Calculated properties

NVZr in P3m1, #156 / DFT-r2SCAN (remark: doubtful) / Drude plasma frequency for light polarized in the basal plane: 2.561 eV
InIrRhTi in I-4m2, #119 / DFT-PBEsol (remark: doubtful) / Drude plasma frequency for light polarized in the basal plane: 2.098 eV
NiSi4Ti in R-3m, #166 / DFT-r2SCAN (remark: doubtful) / Drude plasma frequency for light polarized in the basal plane: 2.983 eV / Drude ħω_p (c-axis component): 3.740 eV / c-axis resistivity–mean free path product: 17.85 10⁻¹⁶ Ω m²
CuInSb in P4/nmm, #129 / DFT-PBEsol (remark: doubtful) / Drude plasma frequency for light polarized in the basal plane: 7.513 eV / Drude ħω_p (c-axis component): 6.728 eV